Simulation summary

Ag2RhMg3 (P-3m1, No. 164), (10-10) face, 3.9 Å thick | HISS | density of states within about 0.2 eV of the Fermi energy: 0.270 states/eV per atom
W2TaS4Se2 (Cm, No. 8), 2D form, 1 layer thick | SCAN+rVV10 | density of states within about 0.2 eV of the Fermi energy: 0.333 states/eV per atom
NiY2N2 (I4/mmm, No. 139), (110) face, 9.7 Å thick | r²SCAN | density of states within about 0.2 eV of the Fermi energy: 0.126 states/eV per atom
IrRu2Hf3 (P4/mmm, No. 123) | r²SCAN | density of states within about 0.2 eV of the Fermi energy: 0.454 states/eV per atom
AlNiPt2Co2 (C2/m, No. 12) | r²SCAN+rVV10 | density of states within about 0.2 eV of the Fermi energy: 0.707 states/eV per atom | spin polarisation in the vicinity of the Fermi level: -53.92 % | maximum site-projected spin moment: 2.026 Bohr magnetons
IrTaTi2, (110) surface slab, roughly 9 Å in thickness, outermost Ir sites occupied by Rh | DFT-LDA | density of states within about 0.2 eV of the Fermi energy: 1.020 states/eV per atom
Ga4Ir2Sc (R-3m, No. 166), (0001) face, 20.7 Å thick | r²SCAN+D3(BJ)+SOC | density of states within about 0.2 eV of the Fermi energy: 0.454 states/eV per atom
Au4Y2Mg3, (10-10) surface slab, thickness ≈ 8 Å, indices referred to the ordered cell, Ag substituted for the outermost Au | r²SCAN (remark: doubtful) | density of states within about 0.2 eV of the Fermi energy: 0.513 states/eV per atom